First-principles data

BLYP run on InFe3Mg2 (R-3m) finished: net moment = 1.10 μB/atom
DFT-r2SCAN run on Pt3Fe5 (C2/m) finished: net moment = 2.02 μB/atom
revTPSS run on MnMoAs (P4/nmm) (remark: not the ground state) finished: net moment = 1.12 μB/atom
DFT-PBEsol run on B20 manganese monosilicide, biaxial ε_∥ = -1%, (110) plane finished: net moment = 0.44 μB/atom; vs experimental value: unstrained MnSi (P213): saturation moment per atom = 0.2 μB (magnetization measurement)
DFT-r2SCAN run on Zn3Pd2Ce (P6/mmm), in the CeFe2Zn3 lattice finished: net moment = 0.19 μB/atom
DFT-PBEsol run on Ni2PdRhMn4 (Cmmm), external pressure of 10 GPa finished: net moment = 0.77 μB/atom
r2SCAN+SOC run on CsCl-type CoSi (Pm-3m), -3% biaxial strain in the (001) plane finished: net moment = 0.35 μB/atom
DFT (LDA) run on CoIr3Ru2 (Amm2) finished: net moment = 0.09 μB/atom